Calculated properties

With PBEsol, we obtain for PdSnBiSb [Pm] (in the unit cell of NiSnBiSb) a density of states within about 0.2 eV of the Fermi level of 0.466 states/eV per atom.
With r²SCAN, we obtain for Sb4As2SeS2 [P-1] (P-1-ordered) a theoretical band gap of 0.00 eV.
Calculations on ordered Al0.5Ga0.5N [P3m1] with PBEsol yield a bulk modulus of 196 GPa.
With r²SCAN, we obtain for Zn7Cu [Fmmm] a volume of 13.7 Å³/atom.
With MACE-MPA-0 (machine-learned potential), we obtain for BaZrTiO5 [C2/c] a lowest optical phonon at the zone centre (negative if imaginary) of 54.35 cm⁻¹.
Calculations on ZrNi2Cd3 [P6/mmm] with HSE06 yield a density of states within about 0.2 eV of the Fermi level of 0.522 states/eV per atom.
Calculations on GdPdSn [P-62m] (in the unit cell of GdPdAl) with HISS yield a density of states within about 0.2 eV of the Fermi level of 0.244 states/eV per atom, a spin polarisation near the Fermi level of 6.05 % and a largest spin moment on one atom of 7.142 μB.
With HSEsol, we obtain for La3YLu2O9 [P3m1] ((10-10) biaxial strain, ε = -3%) a theoretical band gap of 5.08 eV.
Measurements on Ni (Fm-3m) find a shear modulus of 79 GPa (fcc, commercial purity), a Young's modulus of 210 GPa (298 K) and a C11 of 247 GPa (cubic, single crystal, 298 K). Calculations on Ni [Fm-3m] with PBEsol yield a density of states within about 0.2 eV of the Fermi level of 1.655 states/eV per atom, a mean Fermi velocity of 2.867 10⁵ m/s, a spin polarisation near the Fermi level of -79.80 %, a shear modulus (Hill average) of 109.9 GPa, a Young's modulus (Hill average) of 284.6 GPa and an elastic constant C11 of 322.6 GPa.
Calculations on Nb2CrMn [Fm-3m] with HSE06 yield a theoretical band gap of 0.00 eV.
Calculations on Al8AsP3Sb4 [C2] with PBEsol yield a volume of 24.8 Å³/atom.
With MS-PBEl, we obtain for WGe2 [I4/mmm] ((110) biaxial strain, ε = +2.4%) a density of states within about 0.2 eV of the Fermi level of 0.310 states/eV per atom and a mean Fermi velocity of 4.561 10⁵ m/s.
With r²SCAN, we obtain for AgTlVF6 [F-43m] (-4.5% biaxial strain in the (111) plane, other dimensions held) a spin polarisation near the Fermi level of 100 %, a largest spin moment on one atom of 1.026 μB and a mean in-plane stress, positive in tension of -5.911 GPa.
With MS-PBEl, we obtain for BaZrPd2Sb2 [P-3m1] ((0001) biaxial strain, ε = +3%) a density of states within about 0.2 eV of the Fermi level of 0.603 states/eV per atom, an energy relative to the unstrained cell of 23.04 meV/atom and a mean in-plane stress, positive in tension of 4.496 GPa.
With LDA, we obtain for YNi2P2 [Fddd] a density of states within about 0.2 eV of the Fermi level of 0.360 states/eV per atom.
With PBEsol, we obtain for K3TaSe4 [I-42m] a formation energy of -0.98 eV/atom.
With PBEsol, we obtain for SrMgNiPdSi2 [P2_1/m] a volume of 18.1 Å³/atom.
In experiments on unstrained SbI3 (R-3), the band gap is 2.2 eV. With r2SCAN+rVV10, we obtain for SbI3 [C2/m] (in the unit cell of RuI3) a theoretical band gap of 1.43 eV.
With PBEsol, we obtain for BeZn4Te5 [I-4] (in the unit cell of BeCd4Te5) an elastic constant C33 of 46.18 GPa, an elastic constant C44 of 25.37 GPa, a Poisson's ratio (Hill average) of 0.143, a longitudinal speed of sound in a polycrystal of 3.283 km/s, a transverse speed of sound in a polycrystal of 2.119 km/s and an elastic Debye temperature of 219.7 K.
Calculations on PbS [I4/mmm] with PBEsol (remark: doubtful) yield an onset of strong absorption (10 per μm) of 0.945 eV and an extinction coefficient at 589 nm of 1.373.
Calculations on cubic antiperovskite Ca3GeO ((001) plane strained biaxially by +3%, remaining dimensions unchanged) with HSE06 yield an onset of strong absorption (10 per μm) of 1.605 eV, a reflectance at 589 nm of 36.02 %, a refractive index at 589 nm of 3.577, an extinction coefficient at 589 nm of 1.190, a refractive index at 193 nm of 0.843 and an extinction coefficient at 193 nm of 1.266.
With rVV10, we obtain for COS [R3m] a volume of 20.2 Å³/atom.
As measured, GaAs (zincblende, F-43m) has a band gap of 1.43 eV. With PBE0, we obtain for SC16 GaAs [Pa-3] a theoretical smallest direct gap of 0.696 eV.
Calculations on FeRuGa [Cm] with r²SCAN (remark: not the ground state) yield a density of states within about 0.4 eV of the Fermi level of 0.652 states/eV per atom, a spin polarisation near the Fermi level of -8.30 % and a largest spin moment on one atom of 2.809 μB.